Simulation summary

Within DFT (PBEsol), the (010) surface of TiAg2Cu3Al4 (Cm) (6.2 Å film) is found to have an electron work function of 4.31 eV.